Calculated properties

According to PBE, rhombohedral VTiO3 [R3c, No. 161] ((10-10) biaxial strain, ε = +1%) has an atomic volume of 10.4 Å³ per atom. At the SevenNet-0 (machine-learned potential) level, orthorhombic PdCo2 [Immm, No. 71] (remark: doubtful: it relaxed to a cell whose proportions differ from the given one's by over 8%) shows an atomic volume of 12.8 Å³ per atom. According to optB86b-vdW, FePt2Ni [P4/mmm] (+0.75% shear strain between [100] and [001]) has a DOS near EF (about ±0.2 eV) of 0.905 states/eV per atom, a mean Fermi velocity ⟨vF⟩ of 3.388 10⁵ m/s, a spin polarization near EF of -54.11 %, a largest atomic spin magnetic moment of 3.103 μ_B, an E_strained − E_unstrained of 0.280 meV/atom and a shear stress of 0.885 GPa. According to PBEsol, tetragonal Sn2LaNaO6 [P4/mmm, No. 123] has an atomic volume of 13.2 Å³ per atom. At the MACE-MPA-0 (machine-learned potential) level, monoclinic Al2Ga4P5Sb [Cm, No. 8] ((010) biaxial strain, ε = -1.6%) shows an E_strained − E_unstrained of 5.482 meV/atom and an average in-plane stress (tensile positive) of -2.494 GPa. At the revPBE level, rhombohedral PbFe4Si3 [R3, No. 146] (using the Fe4GeSi3 cell parameters) shows a computed bandgap energy of 0.00 eV. At the rigid-ion Morse (force field) level, n = 3 Ruddlesden–Popper Ti3Sr4O10 (-0.8% [100] uniaxial strain) shows an E_strained − E_unstrained of 0.410 meV/atom and a uniaxial stress σ (positive in tension) of -1.288 GPa. According to TASK, cubic GeTiO3 [Pm-3m, No. 221] (remark: doubtful) has a hole effective mass (harmonic mean over directions) of 1.621 m_0. According to PBEsol, orthorhombic Hf2TiO6 [C222, No. 21] has a first-shell O bond distance (max.) of 1.942 Å. At the PET-OMat-S+D3(BJ) (machine-learned potential) level, monoclinic InSb3Se2Te4 [Pm, No. 6] shows an atomic volume of 29.2 Å³ per atom. At the rev-vdW-DF2 level, orthorhombic Cd3SSe2 [Immm, No. 71] shows an enthalpy of formation of -0.56 eV per atom. At the PBE level, tetragonal ordered Hf0.25Zr0.75Se2 [P-4m2, No. 115] shows an enthalpy of formation of -1.07 eV per atom.